Calculated properties

r²SCAN predicts that La3Pd2In3 [No. 189] has an unscreened Drude plasma energy of 3.25 eV, a lowest of the three principal unscreened plasma energies of 2.67 eV, a first (lowest) plasmon energy of 11.82 eV, a plasmonic figure of merit −ε′/ε″ at 633 nm of 0.28, a solar absorptance at zero transmittance of 41 % and a luminous transmittance of a 10 nm thick film of 31 %. r²SCAN gives Hf2MoRu5B2 [P4/mbm] an unscreened Drude plasma energy of 2.32 eV, a lowest of the three principal unscreened plasma energies of 2.08 eV, a first (lowest) plasmon energy of 22.61 eV, a solar absorptance at zero transmittance of 43 %, a luminous transmittance of a 10 nm thick film of 12 % and a width of the energy range where the principal components of Re ε differ in sign of 0.00 eV. r²SCAN gives CaFeRuB2 [No. 119] an unscreened Drude plasma energy of 2.51 eV, a lowest of the three principal unscreened plasma energies of 0.55 eV, a first (lowest) plasmon energy of 14.72 eV, a solar absorptance at zero transmittance of 55 %, a luminous transmittance of a 10 nm thick film of 42 % and a width of the energy range where the principal components of Re ε differ in sign of 0.05 eV. r²SCAN predicts that HfTi2Pd2 [No. 139] has an unscreened Drude plasma energy of 4.24 eV, a lowest of the three principal unscreened plasma energies of 2.83 eV, a first (lowest) plasmon energy of 11.45 eV, a plasmonic figure of merit −ε′/ε″ at 633 nm of 0.24, a solar absorptance at zero transmittance of 37 % and a luminous transmittance of a 10 nm thick film of 20 %. r²SCAN gives Sr2Mg2Au [No. 15] an unscreened Drude plasma energy of 3.20 eV, a lowest of the three principal unscreened plasma energies of 2.64 eV, a first (lowest) plasmon energy of 8.94 eV, a plasmonic figure of merit −ε′/ε″ at 633 nm of 0.80, a solar absorptance at zero transmittance of 31 % and a luminous transmittance of a 10 nm thick film of 40 %. r²SCAN gives Y3Pt7Ag2 [No. 166] an unscreened Drude plasma energy of 2.94 eV, a lowest of the three principal unscreened plasma energies of 2.77 eV, a plasmonic figure of merit −ε′/ε″ at 633 nm of 0.06, a solar absorptance at zero transmittance of 38 %, a luminous transmittance of a 10 nm thick film of 18 % and a width of the energy range where the principal components of Re ε differ in sign of 0.00 eV. r²SCAN gives Pd2CuAu3 [No. 65] an unscreened Drude plasma energy of 6.23 eV, a lowest of the three principal unscreened plasma energies of 5.67 eV, a plasmonic figure of merit −ε′/ε″ at 633 nm of 0.55, a solar absorptance at zero transmittance of 33 %, a luminous transmittance of a 10 nm thick film of 31 % and a width of the energy range where the principal components of Re ε differ in sign of 0.00 eV. r²SCAN gives Sc4Ni2RhIn [No. 166] an unscreened Drude plasma energy of 2.34 eV, a lowest of the three principal unscreened plasma energies of 2.28 eV, a first (lowest) plasmon energy of 13.18 eV, a solar absorptance at zero transmittance of 43 %, a luminous transmittance of a 10 nm thick film of 37 % and a width of the energy range where the principal components of Re ε differ in sign of 0.00 eV. r2SCAN+rVV10 gives BaRhPdBi2 [No. 11] an unscreened Drude plasma energy of 3.96 eV, a lowest of the three principal unscreened plasma energies of 2.89 eV, a first (lowest) plasmon energy of 10.74 eV, a plasmonic figure of merit −ε′/ε″ at 633 nm of 0.42, a solar absorptance at zero transmittance of 44 % and a luminous transmittance of a 10 nm thick film of 50 %. r²SCAN gives Ti2RhPdCu2Al2 [P-4m2] an unscreened Drude plasma energy of 3.20 eV, a first (lowest) plasmon energy of 15.89 eV, a plasmonic figure of merit −ε′/ε″ at 633 nm of 0.07, a solar absorptance at zero transmittance of 47 %, a luminous transmittance of a 10 nm thick film of 30 % and a width of the energy range where the principal components of Re ε differ in sign of 0.00 eV. r²SCAN gives SmIrSb [No. 62] an unscreened Drude plasma energy of 3.51 eV, a lowest of the three principal unscreened plasma energies of 2.82 eV, a first (lowest) plasmon energy of 16.55 eV, a solar absorptance at zero transmittance of 51 %, a luminous transmittance of a 10 nm thick film of 36 % and a width of the energy range where the principal components of Re ε differ in sign of 0.00 eV. r²SCAN predicts that TiPd2Au2 [No. 12] has an unscreened Drude plasma energy of 3.93 eV, a lowest of the three principal unscreened plasma energies of 3.69 eV, a solar absorptance at zero transmittance of 41 %, a luminous transmittance of a 10 nm thick film of 14 %, a width of the energy range where the principal components of Re ε differ in sign of 0.00 eV and an average imaginary part of the interband relative permittivity (800–2500 nm) of 31. r2SCAN+rVV10 gives HfTaSe4 [P2/m] an unscreened Drude plasma energy of 3.46 eV, a lowest of the three principal unscreened plasma energies of 1.17 eV, a first (lowest) plasmon energy of 19.92 eV, a solar absorptance at zero transmittance of 62 %, a luminous transmittance of a 10 nm thick film of 52 % and a width of the energy range where the principal components of Re ε differ in sign of 0.52 eV. r²SCAN gives Nb3PdCu [I4mm] an unscreened Drude plasma energy of 4.39 eV, a lowest of the three principal unscreened plasma energies of 3.40 eV, a first (lowest) plasmon energy of 11.58 eV, a solar absorptance at zero transmittance of 38 %, a luminous transmittance of a 10 nm thick film of 14 % and a width of the energy range where the principal components of Re ε differ in sign of 0.00 eV. r²SCAN predicts that Ti3V2B6 [Cmmm] has an unscreened Drude plasma energy of 4.07 eV, a lowest of the three principal unscreened plasma energies of 3.32 eV, a first (lowest) plasmon energy of 22.41 eV, a solar absorptance at zero transmittance of 47 %, a luminous transmittance of a 10 nm thick film of 22 % and a width of the energy range where the principal components of Re ε differ in sign of 0.00 eV. r²SCAN gives NbIr5 [No. 65] an unscreened Drude plasma energy of 5.66 eV, a lowest of the three principal unscreened plasma energies of 4.40 eV, a first (lowest) plasmon energy of 13.78 eV, a plasmonic figure of merit −ε′/ε″ at 633 nm of 0.10, a solar absorptance at zero transmittance of 31 % and a luminous transmittance of a 10 nm thick film of 10 %.